First-principles data

cluster of 6 Mn atoms on the bare TiN(100) surface, unreacted on the surface by PBEsol (remark: the same calculation in r2SCAN+rVV10 missed its lab check) -> energy of the heaped or upright form less the flat-lying form -0.35 eV
SrPdAs (P63/mmc, #194), r2SCAN-relaxed structure by LAK + Boltzmann transport with a constant mean free path (remark: not checked against measurements) -> transverse Lorentz-force magnetoresistance Δρ/ρ (mean over three axes, B × MFP = 100 T nm) 0.57 %, transverse Lorentz-force magnetoresistance Δρ/ρ (mean over three axes, B × MFP = 1000 T nm) 30 %, orbital contribution to the longitudinal magnetoresistance at Bλ = 100 T nm, averaged over x, y and z 0.11 %, orbital contribution to the longitudinal magnetoresistance at Bλ = 1000 T nm, averaged over x, y and z 2.3 %
Ti-substituted Pca2₁ ZrO2, 6.25% of cation sites, uniform switching through the tetragonal structure, (111) film, ε_biax = +2%, one quasirandom Zr30Ti2O64 cell by PBEsol (remark: the same calculation in r2SCAN+rVV10 missed its lab check; real films switch at far lower fields) -> intrinsic coercive field from max. dE/dP along the path, forward switching 7.7 MV/cm, intrinsic coercive field from the maximum slope of the switching path, backward 8.2 MV/cm
a-InGaZnO4 (cooling rate 270 K/ps), O atom (bonded to 1 Ga and 2 Zn; to 2 Ga and 2 Zn without the defect; 3.25 Å from the defect) at an O vacancy (charge 0; the missing O was bonded to 1 In, 1 Ga and 1 Zn; nearest metals Zn at 1.3 Å, Ga at 2.0 Å, In at 2.4 Å, Ga at 3.2 Å and Ga at 3.5 Å) by HSE06 on r²SCAN geometries (remark: such values missed their lab check; a learned potential made the glass) -> oxygen-17 quadrupolar coupling C_Q 5.07 MHz
gaseous NbH3, name: niobium trihydride by ωB97X-D3(BJ) (remark: a structure keeps a stray imaginary mode) -> Hirshfeld charge q(Nb) 0.61 e, q_Hirshfeld per H atom -0.20 e, unpaired spin population on niobium from Hirshfeld analysis 1.95, unpaired spin population on each hydrogen from Hirshfeld analysis 0.01
a-Si3N4 surface bearing 4.3 NH2 groups and 4.3 NH groups per nm², reaction OctPO3H2 → C8H18O3P* + H* (by O-H scission, opening one of the surface's Si-N bonds; OctPO3H2 = octylphosphonic acid), 2.33 nm² supercell, gas pressure 10 Pa by transition-state theory on rev-vdW-DF2//r²SCAN+rVV10 (remark: this method missed its lab check on sticking probabilities; a higher saddle may lie on the way; its edge-sharing tetrahedra may be unusually reactive; one patch of a glass that a learned potential made; the product can fall back, so it assumes a further step that takes 1 s; the slab has a lower form) -> log10(net TOF / s⁻¹) at 150 °C, without competing reactions 1.8, log10(net TOF / s⁻¹) at 250 °C, without competing reactions 0.4, log10(net TOF / s⁻¹) at 350 °C, without competing reactions -2.3, log10(net TOF / s⁻¹) at 450 °C, without competing reactions -4.4
an O dangling bond (backed by two Al) with added H near the interface of amorphous Al2O3 on monolayer MoS2, 1.7 Å into the amorphous Al2O3 from interface 1 by HISS (remark: one site in one model; a lower structure may be missing; not checked against measurements) -> binding energy of H relative to a free H atom (positive if bound), charge state 0 before and after binding 5.57 eV, binding energy (positive if bound) relative to a free H atom (Fermi level at the VBM of monolayer MoS2) 5.57 eV, binding energy (positive if bound) relative to a free H atom (Fermi level at mid-gap of monolayer MoS2) 4.78 eV, binding energy (positive if bound) relative to a free H atom (Fermi level at the CBM of monolayer MoS2) 3.70 eV
Si(100)-2×1:H, with a single H on every dimer atom, reaction Si-H* + MoO2Br2 → Si-Br* + MoHO2Br, supercell area of 1.18 nm² by HSE06-D3(BJ)//r²SCAN+rVV10 (remark: not checked against measurements) -> ΔE_r for forming the adsorbed products from the non-interacting reactants -0.35 eV, net reaction energy with reactants and products at infinite separation 0.38 eV, energy cost of desorbing the volatile by-product 0.73 eV